crystal	symmetry	method	magnetic moment [μB/atom]
KCuO2	Cmcm, no. 63	r2SCAN+U	0.0
Fe2TiGa	Fm-3m	r2SCAN meta-GGA	0.9